| Compound | Space group | Theory | Energy relative to the NiAs type structure [meV/atom] |
|---|---|---|---|
| zinc-blende magnesium selenide | #216 | r2SCAN | -20.73 |